- parallel-plate capacitor of wurtzite-type AlN(0001) with both Pt(111) plates grounded, 8 cation planes thick, fcc Pt strained to fit the film, abrupt single-domain model, with 1/3 N removed for each outermost cation at its top interface: TASK on r²SCAN+rVV10 geometries (remark: not checked against measurements; an electrode reconstructed) difference between the polarities in the two interfaces' mean electron barrier (polarized up minus down) -0.88 eV
- capacitor at V = 0 (film: wurtzite Al₀.₆₇Sc₀.₃₃N (0001), both electrodes: TiN (111) with Ti termination), 8 cation planes thick, ordered alloy with zigzag chains of the rarer cation, rock-salt TiN strained to fit the film, abrupt single-domain model, with Al in place of all the outermost cations at its top interface: r²SCAN+rVV10 (remark: not checked against measurements; the electrode is strained by up to 5.6%) difference between the polarities in the two interfaces' mean electron barrier (polarized up minus down) -0.11 eV, energy difference between the polarities (polarized up minus down) 0.23 J/m², voltage on the top electrode that makes both polarities equally stable (to first order) -0.10 V
- a shorted capacitor of polar (Pca21) Hf0.5Zr0.5O2 (001) between W(110) electrodes, 8 cation planes thick, ordered alloy, bcc W strained to fit the film, abrupt single-domain model, polarization counted from cubic fluorite, with Sc in place of all the outermost cations and 1/2 O removed for each outermost cation at its top interface: r²SCAN+rVV10 (remark: not checked against measurements) difference between the polarities in the two interfaces' mean electron barrier (polarized up minus down) -1.12 eV, energy difference between the polarities (polarized up minus down) -0.31 J/m², voltage on the top electrode that makes both polarities equally stable (to first order) 0.32 V
- short-circuited Mo(110)/Pca2_1-Hf₀.₅Zr₀.₅O₂(001)/Mo(110) heterostructure, 8 cation planes thick, ordered alloy, bcc Mo strained to fit the film, abrupt single-domain model, polarization counted from cubic fluorite, with Mo in place of all the outermost cations and 1 O added for each outermost cation at its top interface: r²SCAN+rVV10 (remark: not checked against measurements; sensitive to spin) difference between the polarities in the two interfaces' mean electron barrier (polarized up minus down) -0.08 eV
- short-circuited Ru(0001)/Pca2_1-ZrO₂(111)/Ru(0001) heterostructure, 6 cation planes thick, hcp Ru strained to fit the film, abrupt single-domain model, polarization counted from cubic fluorite, with 1/2 O removed for each outermost cation at its top interface: PBEsol on r²SCAN+rVV10 geometries (remark: not checked against measurements) difference between the polarities in the two interfaces' mean electron barrier (polarized up minus down) -0.12 eV, energy difference between the polarities (polarized up minus down) -0.11 J/m²
- a shorted capacitor of wurtzite Al0.67Sc0.33N (0001) between Mo(110) electrodes, 8 cation planes thick, ordered alloy with zigzag chains of the rarer cation, bcc Mo strained to fit the film, abrupt single-domain model, with Ta in place of the metal of the electrode's first plane at its top interface: TASK on r²SCAN+rVV10 geometries (remark: not checked against measurements) difference between the polarities in the two interfaces' mean electron barrier (polarized up minus down) 0.19 eV
- RuAl/Hf₀.₅Zr₀.₅O₂/RuAl capacitor (polar Pca2_1 (001) film, (110) electrodes, short-circuited), 8 cation planes thick, ordered alloy, CsCl-type RuAl strained to fit the film, abrupt single-domain model, polarization counted from cubic fluorite, with 1/2 F added for each outermost cation at its top interface: TASK on r²SCAN+rVV10 geometries (remark: not checked against measurements) difference between the polarities in the two interfaces' mean electron barrier (polarized up minus down) 0.37 eV
- ferroelectric Pca2_1 HfO₂(001) film sandwiched between Ti-terminated TiN(111) electrodes under short-circuit conditions, 8 cation planes thick, rock-salt TiN strained to fit the film, abrupt single-domain model, polarization counted from cubic fluorite, with 1/2 O removed for each outermost cation at its top interface: r²SCAN+rVV10 (remark: not checked against measurements; electrons in the film probably pin an interface's barrier) difference between the polarities in the two interfaces' mean electron barrier (polarized up minus down) -0.58 eV